Rh2WMg [P4/mmm], (1 1 0) face, 10.1 Å thick by PBEsol → mean density of states in a window of roughly ±0.2 eV centred on E_F 0.623 states/eV per atom
Co2MgLi9O3 [P-3m1] by r²SCAN → theoretical density 2.274 g/cc, average nearest-neighbor distance ⟨d_NN⟩ 2.107 Å, cell parameter a 5.648 Å, lattice constant c 6.678 Å, average distance d_avg from Mg to the 12 nearest atoms 2.843 Å, average distance d_avg from Co to the 12 nearest atoms 2.777 Å
GaPSSe3 [P1], neutral S antisite on the Se site (site 1 of 3), calculated in a cell of 36 atoms by B1WC → theoretical maximum bandgap in the neighbourhood of the Fermi energy 2.759 eV, theoretical HOMO-LUMO energy gap ΔE_HL 2.759 eV
TaTi2NbAl4 [I4/mmm] by BEEF-vdW → mean density of states in a window of roughly ±0.4 eV centred on E_F 0.693 states/eV per atom